Formula & Symmetry & System & Theory & Remark & Result \\
\hline
C_Si near the interface of SiO2 with the polar (0001) and (000-1) faces of 4H-SiC & - & 0.8 Å into the 4H-SiC from interface 1, the Si face, (0001), of 4H-SiC against SiO2, at a site bonded to 3 C + 1 O & r²SCAN & one site in one model; includes a wider rearrangement of the stack; its depth differs with its charge; the same calculation in HSE06 missed its lab check & Hubbard U of the defect level, U_eff, with q = +1 as the middle charge state -0.36 eV; Hubbard U of the defect level, U_eff, with q = 0 as the middle charge state 2.38 eV \\
amorphous InGaZnO4 & - & Zn atom (with a share of the trapped electrons; neighbours O at 1.94 and 2.13 Å; H at 1.86 Å; nearest metal Ga at 2.46 Å; 1.75 Å from the defect) at an O vacancy holding one H (charge -1; as H on metal; the missing O was bonded to 1 In, 2 Ga and 1 Zn; nearest metals Zn at 1.8 Å, Ga at 2.2 Å, Ga at 2.4 Å, In at 2.5 Å and Ga at 2.9 Å) & LAK ΔSCF on r2SCAN geometries & not checked against measurements; a learned potential made the glass; it may ionize in a larger cell; metals trap two of the electrons, and in HSE06 such forms are almost never as stable as charge +1; includes a lasting rearrangement of the glass; without the cell's charged background, about 0.2 eV higher per unit of positive charge & XPS chemical shift ΔEb of the Zn 2p level relative to its mean in the defect-free film 0.50 eV \\
gaseous SnFBr3⁻ & - & doublet, anion of: tribromofluorotin & ωB97X-D3(BJ) & - & distance between Sn and F 1.947 Å; Sn(center)–Br(ligand) distance 2.615 Å; minimum bond angle θ(Br–Sn–Br) 118 degrees; max. bond angle Br-Sn-Br 121 degrees; angle Br-Sn-F 95 degrees \\
bare copper(111) & - & reaction thiophene → C4H3S* + H* (by C-H scission), 0.88 nm² supercell, gas pressure 10 Pa & transition-state theory on rev-vdW-DF2//r2SCAN+rVV10 & this method missed its lab check on sticking probabilities; assumes that the H is carried off & log10 of the net rate per site in s⁻¹ at 150 °C, for this reaction in the absence of competing ones -7.1; log10 of the net rate per site in s⁻¹ at 250 °C, for this reaction in the absence of competing ones -5.6; log10 of the net rate per site in s⁻¹ at 350 °C, for this reaction in the absence of competing ones -4.5; log10 of the net rate per site in s⁻¹ at 450 °C, for this reaction in the absence of competing ones -3.7 \\
Co(CH3N(CH2)CH2CH2N(CH3)CH3)Cl2 adsorbed on a (110)-oriented CoAl substrate with a mixed Al/Co terminating layer & - & - & optB88-vdW//rev-vdW-DF2 & the same calculation in rev-vdW-DF2 missed its lab check & ΔEf (vs. Co(s), CH4(g), NH3(g), HCl(g), H2(g)) 3.05 eV \\
diamond cubic Si & - & F-O pair (F_i–O_i), charge +1, C1 but nearly Cs symmetry, atom: the defect's O, with 2 Si as neighbours & r²SCAN & - & ∠(Si–O–Si) 134 degrees \\
atomic H adsorbed on hydroxylated α-Al2O3(1-102), with 4.1 terminal OH and 4.1 bridging OH per nm² & - & adsorbate density 0.82 nm^-2 & RPBE-D3//r2SCAN+rVV10 & not checked against measurements & adsorbate binding energy Eb (more negative = stronger binding) -0.70 eV; ΔE_ads relative to ½ H2(g) 1.58 eV \\
aqueous-phase ligand exchange between [Si(C3H3O4)(OH)3(H2O)] and C3H4O4 yielding [Si(C3H2O4)(C3H3O4)(OH)(H2O)2] + H2O & - & ligand, in any protonation state: malonate & r2SCAN-D4/SMD//B3LYP-D4 with 12 explicit outer waters & not checked against measurements, and ωB97M-V/SMD's mean absolute error on binding constants is 1.8 log units & decadic logarithm of Keq at 25 °C -1.9 \\
W at the [1-10]-tilt Σ11 (113) symmetric grain boundary in fcc Rh & - & solute coverage of 1.19 nm⁻² & r²SCAN & this method missed its lab check; the solute's site lies off the boundary plane & energy change on moving the solute from its most stable bulk Rh site to the most stable segregation site (negative if bound) -0.01 eV \\
gas-phase dissociative ionization e⁻ + RhCp(NCMe) → RhCp⁺ + MeCN + 2 e⁻ & - & NCMe: acetonitrile & PBE0-D3(BJ)//ωB97X-D3(BJ) & not checked against measurements & thermochemical reaction threshold ΔE(0 K) 7.70 eV \\
monoclinic HfO2 & P21/c & interstitial B, net spin 1 μB at charge -2 and 0 μB at charge -3, in a metastable form at charge -3 & HISS & one charge is never the lowest (negative U); such values missed their lab check & E_rel (q = -2, from the q = -3 geometry) 1.10 eV; dimensionless Huang–Rhys coupling constant S for the defect relaxing in charge state -2 from its charge -3 geometry 32; effective mode energy in charge state -2, one-dimensional -2/-3 configuration coordinate 28 meV; E_rel (q = -3, from the q = -2 geometry) 1.07 eV; dimensionless Huang–Rhys coupling constant S for the defect relaxing in charge state -3 from its charge -2 geometry 31; effective mode energy in charge state -3, one-dimensional -2/-3 configuration coordinate 28 meV \\
the gas-phase reaction SiF3I → SiF3 + I & - & - & a collision-limit estimate on ωB97M(2)//PBE0-D3(BJ) with Lindemann falloff & not checked against measurements & log k upper limit (base 10, k in s⁻¹) at 300 °C and 100 Pa N2 -14.7 \\
(10-10)-plane 180° domain wall of wz-ZnS & - & zigzag 180° wall with IDB* atomic structure, +2% biaxial strain ⊥ Ps & r2SCAN+rVV10 & this method missed its lab check & expansion perpendicular to the domain wall 8 pm \\
rearranged model of amorphous SiO2 with OH termination in which fluorine replaces 2.8 OH groups per square nanometer & - & surface area of 1.45 nm² per cell & HSE06//r2SCAN+rVV10 & one patch of a glass that a learned potential made & HOMO level of the slab's upper half relative to vacuum -9.65 eV; vacuum-referenced CBM projected on the upper half of the slab -2.01 eV \\
monoclinic O2Zr & - & Sb on the Zr site (SbZr), defect charge +1, excluding free-carrier scattering, n_def = 1×10²⁰ cm⁻³, cell with a < b < c & PBEsol (partly with r2SCAN force constants) + T-matrix and Boltzmann transport & the same calculation in r2SCAN missed its lab check on dopants that give free carriers; the defect's scattering is probably a little low; the host's anharmonic force constants fit less well than usual & lattice thermal conductivity along the a axis at 300 K 8.65 W m-1 K-1; κph (∥ b, T = 300 K) 10.4 W m-1 K-1; phonon thermal conductivity normal to the (001) plane at 300 K 7.88 W m-1 K-1 \\
epitaxial Al0.25Ga0.75N constrained to the in-plane lattice of its GaN(0001) substrate & - & Ga atom (bonded to 1 H at 1.84 Å and 4 N at 1.98 to 2.04 Å; bonded to the added H; 4.2 Å into the Al0.25Ga0.75N from the interface at the Ga face (0001) of GaN) (the higher in binding energy of 2 such) at interstitial H (charge -1; 4.8 Å into the Al0.25Ga0.75N from the interface at the Ga face (0001) of GaN) in a stack & PBEsol ΔSCF on HSE06 geometries & atoms' shifts narrowly missed their lab check; one small model of the interface; the alloy is an ordered stand-in; includes this model's interface dipole & EB(Ga 2p) − ⟨EB⟩(Ga 2p inside defect-free GaN) -0.56 eV; gallium 2p chemical shift excluding final-state screening, referred to the average photoemission line inside the GaN without the defect -0.60 eV; Ga 2p core-level shift due to final-state screening, measured from the interior average of the GaN with the defect absent 0.04 eV \\